B3PW91 run on Pt8SeS7 (P1) (remark: doubtful: it includes the strain energy of another functional's geometry) finished: energy of mixing from PtS and PtSe in the P42/m structure = 6.470 meV/atom